First-principles data

| Compound | Space group | Method | Remark | Result |
|---|---|---|---|---|
| tetragonal PtZnTeO₆ | P4₂nm | r2SCAN meta-GGA | - | bulk modulus 209 GPa |
| orthorhombic TiCu₃F₈ | C222 | HSE06 hybrid DFT | - | sizes of the largest moments within atomic spheres (Cu) 0.49 μB |
| tetragonal Zn₂Mg₂Ba | I4/mmm | r2SCAN meta-GGA | - | quadrupole coupling size (Mg) 2.65 MHz; highest NQR line (Mg) 0.794 MHz; field gradient Vzz (Zn) -2.48 ×10²¹ V/m²; field gradient's asymmetry (Zn) 0.00; quadrupole coupling size (Zn) 7.31 MHz; highest NQR line (Zn) 2.19 MHz |
| tetragonal Pd₂Ni₅Fe | I4/mmm | r2SCAN meta-GGA | - | mean Bader basin volume (Fe) 10.3 Å³; mean Bader basin volume (Ni) 11.1 Å³; mean Bader basin volume (Pd) 14.6 Å³ |
| trigonal W₂AlTlO₈ | P3̄m1 | r²SCAN shifted to the HSE06 gap | - | refractive index at 589 nm (across c) 1.89; refractive index at 589 nm (along c) 1.93 |
| tetragonal V₂TiSb | P4₂/mmc | r2SCAN meta-GGA | metallic, and in good metals electrons carry most of the heat | bulk over shear modulus 1.72; longitudinal sound speed 5.34 km/s; transverse sound speed 3.05 km/s; mean sound speed 3.39 km/s; Debye temperature 400 K; minimum lattice thermal conductivity 1.0 W/(m K) |
| tetragonal Pd₄Y₂GeSi₃ | P4̄m2 | r2SCAN meta-GGA | - | permittivity at 633 nm (ε1) -6.8; permittivity at 633 nm (ε2) 13 |
| Cr6NiIr5 | Immm | r2SCAN meta-GGA | - | largest spin moment within a sphere 2.61 μB; best other order less best altermagnet -197 meV per magnetic atom |